Calculated properties

DFT-r2SCAN predicts that C12Li2Na (#191) has a calculated energy gap of 0.00 eV. DFT-HSE06 predicts that ordered In1.2Ga0.8Te5 (#83) has a calculated energy gap of 1.48 eV. r2SCAN+rVV10 gives GeInPSi (#160) a calculated energy gap of 0.99 eV. r2SCANh predicts that N2OSrW (#33) has a calculated energy gap of 1.77 eV.